DFT results

| Formula | Space group | System | Method | Remark | Result |
|---|---|---|---|---|---|
| KNi2TeSe | Cmcm | - | HISS | - | density of states within about 0.4 eV of the Fermi energy 0.286 states/eV per atom |
| AlB3N4 | P-43m | substitutional gallium on the boron site, 1 in 12 | SCAN | doubtful: it includes the strain energy of another functional's geometry | energy of substitution 1.83 eV |
| Al2B2N3As | Cm | (0 1 0) facet, 4.0 Å film | HSE12s+SOC | doubtful: a label or description may not fit the structure that was computed | calculated direct gap E_g,dir 1.861 eV |
| Ni5Pt6P | Immm | - | GGA-PBEsol | - | longitudinal sound speed in the polycrystalline material 4.626 km s⁻¹; isotropic aggregate V_S 2.143 km s⁻¹; elastic-constant Debye temperature T_D 306.2 K |
| SiSn | P-3m1 | (10-10) facet, 11.0 Å film, hydrogen-capped | HSE | - | distance between the slab's top and bottom atomic planes, not counting H 9.734 Å; closest contact distance among atoms other than hydrogen 2.334 Å |
| ZrGe2Si3N8 | Imm2 | neutral missing germanium atom, 28-atom cell | GGA-PBEsol | doubtful: the moment doesn't fit the electron count, so bands are partly filled on this k-mesh | net spin magnetic moment per cell 0.878 Bohr magnetons; maximum spin magnetic moment on a single atom 0.218 Bohr magnetons |
| Cs4H2FBr | Pmmm | - | GGA-PBEsol | doubtful | direction-averaged hole mass m_h (harmonic mean) 0.777 m₀ |
| Ru2Rh3Pt4 | C2/m | (100) surface, 5.5 Å film | HSE | doubtful: it includes the strain energy of another functional's geometry | γ_surf 2.89 J m-2 |
| Ni9ScGe2 | P4/mmm | substitutional silicon on the germanium site, 1 in 8 | PET-OMat-S (machine-learned potential) | - | energy of substitution -0.62 eV |
| Ag5Pt6 | C2/m | (1 0 0) facet, 14.7 Å film | HSE | - | WF 5.27 eV |
| CdGa2SnO6 | C2/c | - | HSE | - | shortest interatomic contact 1.825 Å |
| Ba2RhNi | R3m | neutral Ba vacancy (site 1 of 2), 28-atom cell | r²SCAN | - | mean outward NN displacement Δr around the defect 0.015 Å; maximum displacement of a host atom from its unrelaxed position 0.110 Å |
| CaYS2 | P63/mmc | - | SevenNet-0 (machine-learned potential) | - | V/N 22.7 Å3/atom |
| Zn4Au2Mg3 | C2/m | - | r²SCAN | - | calculated band gap 0.00 eV |
| Ge6S3SeTe2 | P1 | neutral antisite germanium on the sulfur sublattice (5-fold site), 24-atom cell | MS0 | - | calculated E_LUMO − E_HOMO 0.000 eV |
| NiCo6Fe2Y3 | C2/m | neutral antisite yttrium on the cobalt sublattice, 36-atom cell | r2SCAN+rVV10 | - | density of states within about 0.4 eV of the Fermi energy 0.847 states/eV per atom; near-E_F spin polarization -46.53 %; net spin magnetic moment per cell 37.37 Bohr magnetons; maximum spin magnetic moment on a single atom 2.853 Bohr magnetons |